First-principles data

According to r2SCAN0, BeCO₃ [Pma2] has a net magnetic moment of 0.0 μB per atom.

At the r2SCAN+rVV10 level, BaHfSe₃ [Cmc2₁] shows a volume of 28 Å³ per atom.

According to PBE0, Tl₃ZrF₇ [Fmm2] has a volume of 20 Å³ per atom.

At the rev-vdW-DF2 level, CuSn₂P₂ [R3̄m] shows a formation energy of 0.1 eV per atom.